Within DFT (r2SCAN), Al8N2AsP3Sb2 [C2] is found to have an onset of the high-absorption region (α ≥ 10/μm) of 2.288 eV, a reflectance at 589 nm of 33.70 %, an index of refraction at 589 nm of 3.765, an extinction coefficient at 589 nm of 0.106, an index of refraction at 193 nm of 1.748 and an extinction coefficient at 193 nm of 2.472.

Within mBJ, ordered Cd0.75Hg0.25S [Amm2] is found to have an onset of the high-absorption region (α ≥ 10/μm) of 3.123 eV, a reflectance at 589 nm of 17.10 %, an index of refraction at 589 nm of 2.410, an extinction coefficient at 589 nm of 0.028, an index of refraction at 193 nm of 2.223 and an extinction coefficient at 193 nm of 1.133.

Within revM11, cesium lead tribromide [P4/mbm] is found to have an onset of the high-absorption region (α ≥ 10/μm) of 7.577 eV, a reflectance at 589 nm of 6.571 %, an index of refraction at 589 nm of 1.689, an extinction coefficient at 589 nm of 0.000, an index of refraction at 193 nm of 1.940 and an extinction coefficient at 193 nm of 0.000.

ordered In0.5Ga0.5N [P-3m1] was studied in hybrid DFT (HSE06), where its onset of the high-absorption region (α ≥ 10/μm) equals 3.797 eV, its reflectance at 589 nm equals 23.21 %, its index of refraction at 589 nm equals 2.859, its extinction coefficient at 589 nm equals 0.015, its index of refraction at 193 nm equals 3.331 and its extinction coefficient at 193 nm equals 1.981.

Within hybrid DFT (HSE06), FrNa2LiCu2P2 [C2/m] (at 1 GPa) is found to have an onset of the high-absorption region (α ≥ 10/μm) of 1.912 eV, a reflectance at 589 nm of 33.05 %, an index of refraction at 589 nm of 3.551, an extinction coefficient at 589 nm of 0.711, an index of refraction at 193 nm of 1.301 and an extinction coefficient at 193 nm of 1.621.

Within hybrid DFT (HSE06), ScAg2InS4 [P2/m] (on the lattice of ScAg2BiS4) is found to have an onset of the high-absorption region (α ≥ 10/μm) of 2.883 eV, a reflectance at 589 nm of 24.70 %, an index of refraction at 589 nm of 2.970, an extinction coefficient at 589 nm of 0.124, an index of refraction at 193 nm of 1.776 and an extinction coefficient at 193 nm of 1.946.

Within TASK, MgCdGe2O4 [Pmm2] is found to have an onset of the high-absorption region (α ≥ 10/μm) of 2.221 eV, a reflectance at 589 nm of 20.90 %, an index of refraction at 589 nm of 2.626, an extinction coefficient at 589 nm of 0.363, an index of refraction at 193 nm of 1.611 and an extinction coefficient at 193 nm of 1.018.

Tl4CdHgSi2Se8 [P-42m] (on the lattice of Tl4CdHgSi2Te8) was studied in DFT (r2SCAN), where its onset of the high-absorption region (α ≥ 10/μm) equals 1.940 eV, its reflectance at 589 nm equals 28.14 %, its index of refraction at 589 nm equals 3.105, its index of refraction at 193 nm equals 1.695 and its extinction coefficient at 193 nm equals 1.595.

Within DFT (PBEsol), HgBe7S5Se3 [P3m1] is found to have an onset of the high-absorption region (α ≥ 10/μm) of 3.763 eV, a reflectance at 589 nm of 21.59 %, an index of refraction at 589 nm of 2.735, an extinction coefficient at 589 nm of 0.062, an index of refraction at 193 nm of 3.277 and an extinction coefficient at 193 nm of 2.567.

Within SCAN+rVV10, trigonal selenium (remark: doubtful: it relaxed to a cell whose proportions differ from the given one's by over 8%) is found to have an onset of the high-absorption region (α ≥ 10/μm) of 1.619 eV, a reflectance at 589 nm of 34.75 %, an index of refraction at 589 nm of 3.769, an extinction coefficient at 589 nm of 0.601, an index of refraction at 193 nm of 1.640 and an extinction coefficient at 193 nm of 1.268. In the lab, Se (P3121) shows a refractive index of 2.79 (trigonal, single crystal, at 1060 nm, least principal value).

ordered Sn0.5Ge0.5Bi2Se4 [R3m] was studied in r²SCAN-L, where its onset of the high-absorption region (α ≥ 10/μm) equals 1.295 eV, its reflectance at 589 nm equals 42.37 %, its index of refraction at 589 nm equals 4.207, its extinction coefficient at 589 nm equals 1.443, its index of refraction at 193 nm equals 0.832 and its extinction coefficient at 193 nm equals 1.699.

silver aluminium selenide [P-4m2] was studied in TASK, where its onset of the high-absorption region (α ≥ 10/μm) equals 4.093 eV, its reflectance at 589 nm equals 16.18 %, its index of refraction at 589 nm equals 2.346, its extinction coefficient at 589 nm equals 0.000, its index of refraction at 193 nm equals 2.389 and its extinction coefficient at 193 nm equals 1.428. When AgAlSe2 (chalcopyrite, I-42d) is measured, the refractive index is 2.47.

indium monoselenide [Pnnm] was studied in DFT (r2SCAN) (remark: doubtful: it relaxed to a cell whose proportions differ from the given one's by over 8%), where its onset of the high-absorption region (α ≥ 10/μm) equals 1.892 eV, its reflectance at 589 nm equals 35.85 %, its index of refraction at 589 nm equals 3.859, its extinction coefficient at 589 nm equals 0.673, its index of refraction at 193 nm equals 1.601 and its extinction coefficient at 193 nm equals 2.071.

Sc2MnTeO8 [Cmmm] (spins alternating (010) planes) was studied in DFT (PBEsol), where its onset of the high-absorption region (α ≥ 10/μm) equals 2.371 eV, its reflectance at 589 nm equals 23.79 %, its index of refraction at 589 nm equals 2.877, its extinction coefficient at 589 nm equals 0.262, its index of refraction at 193 nm equals 1.782 and its extinction coefficient at 193 nm equals 1.347.

Within DFT (PBEsol), YGeTaO6 [P312] (-2% biaxial strain in the (0001) plane) is found to have an onset of the high-absorption region (α ≥ 10/μm) of 4.328 eV, a reflectance at 589 nm of 14.67 %, an index of refraction at 589 nm of 2.241, an extinction coefficient at 589 nm of 0.000, an index of refraction at 193 nm of 2.103 and an extinction coefficient at 193 nm of 0.770.

CaBi2HfO6 [R3] (at 8 GPa) was studied in DFT (PBEsol), where its onset of the high-absorption region (α ≥ 10/μm) equals 3.159 eV, its reflectance at 589 nm equals 20.59 %, its index of refraction at 589 nm equals 2.661, its extinction coefficient at 589 nm equals 0.000, its index of refraction at 193 nm equals 2.181 and its extinction coefficient at 193 nm equals 1.794.